Simulation summary

Q: What does r2SCAN give for HgIn₂Te₄ (R3)?
A: The theoretical density is 5.74 g/cc, the energy relative to competing phases is 11 meV per atom and the cohesive energy is 2.45 eV atom⁻¹.
Experimentally, HgIn2Te4 (phase not stated) has a density of 6.3 g/cm³.

Task: estimate the r2SCAN+rVV10 result for CdGa2SnP4 (I-42m).
Answer: bulk modulus B_0 78 GPa